Simulation summary

When CaHoV2O6 (P21) is calculated with r²SCAN+U (remark: 4f levels left out), the calculated smallest direct band-gap energy Eg,dir is 0.71 eV.

We ran HSE06 on PbCu2O2 (C2/c) and found that its formation energy per atom is -0.72 eV per atom.

When the (10-1) surface of Ta2VC3 (C2/m) is calculated with r2SCAN, the E_vac − EF is 3.76 eV.

When CsCuO (I4/mmm) is calculated with r2SCAN, the net spin moment is 0.00 μB per atom.

We ran r2SCAN on Ag10Si4O13 (P-1, #2) and found that its compression modulus is 73 GPa.

We ran r2SCAN on a (10-2)-oriented Mn3Al2B2 surface (P2/m, #10) and found that its E_vac − EF is 3.78 eV.

When a (211)-oriented Ag6ZnIn2 surface (P42/mnm, #136) is calculated with r2SCAN, the specific surface energy is 0.84 J m⁻².

When ordered InSb0.5As0.5 (P-4m2, #115) is calculated with r²SCAN+rVV10, the mass density is 5.65 g/cm^3, the energy relative to competing phases is 23 meV atom⁻¹ and the cohesive energy per atom is 3.05 eV per atom.

We ran r2SCAN on a (320)-oriented ordered In0.5Al0.5N surface (Pna21, #33) and found that its specific surface energy is 1.93 J m⁻².

When ScMg8 (I4/mmm, #139) is calculated with r2SCAN, the mass density is 1.95 g/cm^3, the energy relative to competing phases is 10 meV atom⁻¹, the cohesive energy per atom is 1.97 eV per atom and the DOS(EF) is 0.48 per eV per atom.

We ran a fit to the RPA's screening (on r²SCAN's bands) on Y4Hf3O12 (P-1, #2) and found that its inverse screening length is 1.44 Å⁻¹.

When a (201)-oriented Zr3GeSi surface (Cmmm, #65) is calculated with r2SCAN, the specific surface energy is 2.05 J m⁻².